substitutional Al on the Ni site in amorphous Zr61Ni39, averaged over sites; r²SCAN (remark: not checked against measurements; a learned potential made the glass; only 2 sites gave a value; sites were chosen for an easy hop of the host's atom); Em (hop into adjacent Ni vacancy): 0.16 eV
Ru on Ni's site in amorphous Ni55W45, mean over sites; PBEsol on r2SCAN geometries (remark: not checked against measurements; a learned potential made the glass; only 2 sites gave a value; sites were chosen for an easy hop of the host's atom); Em (hop into adjacent Ni vacancy): 0.19 eV
substitutional Al on the Ni site in amorphous Ni50Zr50, averaged over sites; r²SCAN (remark: not checked against measurements; a learned potential made the glass; only 2 sites gave a value; sites were chosen for an easy hop of the host's atom); Em (hop into adjacent Ni vacancy): 0.45 eV